crystal, space group, system, theory, lattice constant a [Å], lattice parameter c [Å], ρ_calc [g/cc], average nearest-neighbor distance [Å], shortest As nearest-neighbour distance [Å], distance from arsenic to the furthest atom in its first coordination sphere [Å]
Al4As3In2P3, "P3m1, No. 156", -1.5% (0001) biaxial strain, hybrid DFT (HSE06), 3.977, 19.98, 3.977, 2.414, 2.435, 2.628